Computed values

With GGA-PBEsol, we obtain for the band of the O-C stretch of CH3 bonded to O (one mode per cell) at the reacting site after the step O-H* + SiMe3(OMe) → O-SiMe2(OMe)* + CH4 on low-cristobalite SiO₂(101) (single-silanol coverage: 4.9 nm⁻²) (slab model with a cell area of 1.6 nm²) (remark: not checked against measurements; the product may have lower forms; rough, from few k-points) an infrared intensity (per cell, summed over both in-plane directions) of 200 km/mol.